DFT (LDA) run on Lu-doped monoclinic ZrO2 (P21/c) with Lu on 6.25% of cation sites and charge-compensating vacancies on 1.56% of O sites, polar-phase (001) in-plane lattice, ε∥ = -2%, this phase in its lowest-energy epitaxial orientation, single quasirandom Zr30Lu2O63 supercell (remark: not checked against measurements) finished: calculated band gap (counting any defect levels) = 3.5 eV
r²SCAN+rVV10 run on ferroelectric Pca2_1 Hf0.5Zr0.5O2(111) film sandwiched between Ru(0001) electrodes under short-circuit conditions, 6 cation planes thick, ordered alloy, hcp Ru strained to fit the film, abrupt single-domain model, polarization counted from cubic fluorite, with 1 O removed for each outermost cation at its top interface, at the bottom electrode (remark: this method missed its lab check; includes any change in the interface's bonding) finished: Φn(P away from electrode) − Φn(P toward electrode) = -0.26 eV, change in electron Schottky barrier height on polarization reversal, scaled to a thick film (P away from minus toward the electrode) = -0.25 eV, effective screening length λ_eff = -0.035 Å